Simulation summary

[r2SCAN+U] YVO3 (P21/c): stiffness coefficient c44 = 97.4 GPa, stiffness coefficient c55 = 114 GPa, stiffness coefficient c66 = 83.7 GPa, stiffness coefficient c15 = 12.9 GPa, stiffness coefficient c25 = -6.4 GPa, stiffness coefficient c35 = 1.7 GPa
[r2SCAN+SOC] Mn3GeN (I4/mcm): orbital moment of Ge for c-axis magnetisation = 0.003 μ_B, Ge orbital moment for magnetization along the a axis = 0.000 μ_B